DFT results

The etch step (*N)SiF3 + HF(g) + H2O(g) → *NH + H2O(g) + SiF4(g) (HF breaking the last Si-N back bond, with H2O as the proton's relay; once the site has reacted with 2 HF) on a-Si3N4 (NH2 areal density = 4.3 nm⁻², NH areal density = 4.3 nm⁻²) (at the Si that starts bonded to F at 1.58, F at 1.58, F at 1.58 and N at 1.67 Å, whose 1.67 Å bond breaks, 1.16 nm² cell) was studied in HSE06-D3(BJ)//r²SCAN+rVV10 (remark: r2SCAN+rVV10 missed its lab check on barriers; a proton is already shared or passed in the adsorbed state; its edge-sharing tetrahedra may be unusually reactive; one patch of a glass that a learned potential made; one site of one small amorphous model; the surface is metastable, as it has a lower form), where its intrinsic activation barrier (referenced to the adsorbed reactants) equals 1.51 eV.
The band of the Hf-O stretch of O bonded to Hf and Ta (one mode per cell) at the reacting site after the step Ta-O-H* + HfCl4 → Ta-O-HfCl3* + HCl (earlier: TaCl5 binds at O-H and loses Cl as HCl, then H2O replaces the grafted group's Cl with OH, releasing HCl (four times)) on α-cristobalite SiO2(101) with 4.9 single silanols per nm² (1.6 nm² cell) was studied in GGA-PBEsol (remark: not checked against measurements; the product may have lower forms), where its absolute IR intensity A per cell (E-field perpendicular to the surface) equals 60 km/mol.
Within r²SCAN+rVV10, the reaction SiH3* → SiH2* + H* (further dissociation; following SiH4 → SiH3* + H*; the grafted Si is bonded to three Cu of the surface) on pristine Cu(111) surface (0.88 nm² cell) (remark: not checked against measurements) is found to have a reaction energy of 0.13 eV and a reaction energy for forming the product at the most favourable site found of -0.01 eV.
An O atom (bonded to 3 In and 2 Zn; 3.97 Å from the defect) at two interstitial H from a split H2 (charge 0; as one H on metal and a hydroxyl; the metals nearest to either H are In at 1.8 Å, Zn at 2.3 Å, In at 2.6 Å, In at 2.8 Å and In at 3.2 Å) in amorphous In-Zn oxide (In:Zn = 5:1) was studied in r²SCAN (remark: such values missed their lab check; a learned potential made the glass), where its ¹⁷O quadrupolar coupling constant C_Q equals 1.82 MHz and its quadrupolar asymmetry equals 0.53.